First-principles data

Within rev-vdW-DF2, CH3 on the Co/Si-terminated (100) facet of CoSi after preadsorption of 1.9 Cp rings per nm² (1.56 nm² of surface per periodic cell) is found to have a shortest bond from adsorbate C to surface Si of 1.93 Å, a shortest bond from adsorbate C to surface Co of 2.34 Å, a shortest bond from adsorbate H to surface Co of 1.82 Å and a longest C-H bond length within the adsorbate of 1.16 Å.
A surface Ti atom (bonded to H and 9 Ti, and to C and Si of the adsorbate; 0.3 Å below the adsorbate-free surface's top heavy atom; one of 2 alike) beside reacted SiMe3Cl (split into C3H7Si (on Ti), 2 × H (on Ti) and Cl (on Ti)) on adsorbate-free Ti(0001) (surface concentration Γ = 0.84 nm⁻²) was studied in r2SCAN+rVV10 (remark: other products may be lower), where its bond length Ti-H equals 1.99 Å, its shortest bond length Ti-Ti equals 2.67 Å, its longest bond length Ti-Ti equals 2.99 Å, its bond length Ti-C (to the adsorbate) equals 2.24 Å and its bond length Ti-Si (to the adsorbate) equals 2.62 Å.